## diffusion of the interstitial O along the (101) twin boundary in C54 TiSi2, with a the shortest axis and c the longest
r2SCAN results
remark: not checked against measurements
segregation energy from the same defect in bulk TiSi2 (negative if bound): -0.46 eV